Calculated properties

Within hybrid DFT (HSE06), ordered Ge0.5Sn0.5O2 (P2_1/c) is found to have a computed bandgap energy of 3.05 eV. Mg2YPd3 (P4/mmm) was studied in PET-MAD-S 1.6 (machine-learned potential), where its c44 equals 36.85 GPa, its Poisson's ratio νH in the Hill approximation equals 0.334, its vL (polycrystal) equals 4.180 km s⁻¹, its polycrystalline shear wave velocity equals 2.089 km s⁻¹ and its θD from elastic constants equals 267.3 K. SrTiPt2Sn (I-4m2) was studied in hybrid DFT (HSE06), where its computed bandgap energy equals 0.00 eV. TiNi2Al3 (P4/mmm) was studied in r²SCAN+rVV10 (remark: doubtful: it includes the strain energy of another functional's geometry), where its heat of formation equals -0.62 eV per atom. Within DFT (PBEsol), Mg2Hg3SeTe4 (R3m) is found to have a c44 of 10.35 GPa, a Poisson's ratio νH in the Hill approximation of 0.362, a vL (polycrystal) of 3.010 km s⁻¹, a polycrystalline shear wave velocity of 1.399 km s⁻¹ and a θD from elastic constants of 146.3 K. LaPdGeC (P4/nmm) was studied in HSE12s+SOC, where its computed bandgap energy equals 0.00 eV. Within DFT (r2SCAN), InGaAl2P4 (P-42m) (uniaxial strain ε = +2.4% along [001]) is found to have an energy difference ΔE with respect to the unstrained lattice of 3.339 meV atom⁻¹ and a uniaxial stress σ (positive in tension) of 2.134 GPa. ZnCd2HgS4 (P-42m) was studied in GLLB-SC, where its computed bandgap energy equals 1.78 eV.